{"compound": "orthorhombic AlCdSbS", "space_group": "Pmn21, orthorhombic", "system": "temperature: 300, bands: hse06, carriers: holes, doping: 19", "method": "strained cells' stresses (r²SCAN+rVV10)", "longitudinal modulus, as AMSET was given it [GPa]": 89}
{"compound": "orthorhombic MoTaB2", "space_group": "Amm2, orthorhombic", "method": "DFT-r2SCAN", "bulk modulus [GPa]": 312}
{"compound": "orthorhombic GaPdSc", "space_group": "Pnma, orthorhombic", "method": "anisotropic Eliashberg theory in r²SCAN", "superconducting temperature by anisotropic Eliashberg theory in r2SCAN, with any correction for spin-orbit coupling [K]": 1.6}
{"compound": "monoclinic HfTl2SeS2", "space_group": "P21/m, monoclinic", "system": "(10-2)-oriented surface", "method": "r²SCAN+rVV10", "surface energy [J/m²]": 0.3}
{"compound": "monoclinic RbSbS3", "space_group": "P21, monoclinic", "method": "r²SCAN+rVV10", "shear modulus [GPa]": 11, "Young's modulus [GPa]": 27}
{"compound": "rhombohedral ZrB", "space_group": "R-3m, rhombohedral", "method": "linear response in PBEsol", "electron-phonon coupling λ": 0.20}
{"compound": "cubic ordered ZnSe0.25S0.75", "space_group": "P-43m, cubic", "method": "DFT-r2SCAN", "net magnetic moment [μB per atom]": 0.0}
{"compound": "TaWB", "space_group": "Cmcm", "system": "(041) surface", "method": "DFT-r2SCAN", "surface energy [J/m²]": 3.7}
{"compound": "monoclinic Nb2MnMg2O8", "space_group": "C2/c, monoclinic", "method": "Boltzmann equation in r²SCAN+U", "remark": "without scattering by spins", "ratio of the lattice thermal conductivity in r2SCAN+U at 300 K in the best direction to that in the worst": 1.53, "lattice thermal conductivity in r2SCAN+U at 300 K in the worst direction [W/(m K)]": 4.02, "mean lattice thermal conductivity at 300 K by the Boltzmann equation in r2SCAN+U [W/(m K)]": 4.83}
{"compound": "cubic CoY", "space_group": "Pm-3m, cubic", "method": "DFT-r2SCAN", "density [g/cm³]": 6.30, "energy above competing phases [meV/atom]": 26, "cohesive energy [eV/atom]": 4.51, "states at Fermi level [per eV per atom]": 0.42}
{"compound": "orthorhombic Nb4As3", "space_group": "Cmcm, orthorhombic", "method": "r²SCAN+rVV10", "shear modulus [GPa]": 87, "Young's modulus [GPa]": 225}
{"compound": "orthorhombic Cu2AgPS4", "space_group": "Pmn21, orthorhombic", "method": "DFT-r2SCAN", "volume [Å³ per atom]": 18}
{"compound": "monoclinic MgLaSrSbO6", "space_group": "Pc, monoclinic", "method": "DFT-HSE06", "computed least direct gap [eV]": 5.58}
{"compound": "orthorhombic GaLiS2", "system": "(120)-oriented surface", "method": "DFT-r2SCAN", "surface energy [J/m²]": 0.6}
{"compound": "tetragonal FeTi4", "space_group": "I4/m, tetragonal", "method": "DFT-r2SCAN", "largest atomic moment [μB]": 1.13, "magnetisation [T]": 0.11, "size of the spin polarisation at Fermi level [%]": 0.00, "lead of parallel spins over the best other order [meV per magnetic atom]": 8}
{"compound": "1T-TiSe2", "method": "r²SCAN+D4", "ratio of the second-greatest to the greatest of the three principal plasma energies": 1, "share of sunlight that a flat surface absorbs [%]": 58}